At the r²SCAN+rVV10 level, SrPbBr₂Cl₂ (#115) (remark: doubtful: the cell and its end members may not have kept one structure) shows an energy of mixing from SrPbCl4 and SrPbBr4 in the P4/mmm structure of 10.12 meV/atom.
At the r²SCAN+rVV10 level, SrPbBr₃Cl (#25) (remark: doubtful: the cell and its end members may not have kept one structure) shows an energy of mixing from SrPbCl4 and SrPbBr4 in the P4/mmm structure of 7.183 meV/atom.